First-principles data

formula & case & method & remark & smallest bond length d(Al–N) [Å] & longest Al–N bond [Å] & length of the Al-F bond to the adsorbed species [Å] \\
\hline
bare (10$\bar{1}$0) face of AlN & surface Al atom (bonded to 3 N, and to F of the adsorbate; level with the adsorbate-free surface's top heavy atom; one of 2 alike) beside reacted XeF2 (split into Xe (on Al) and 2 × F (on Al)), coverage 1.08 per nm² & r2SCAN+rVV10 & other products may be lower & 1.87 & 1.88 & 1.67 \\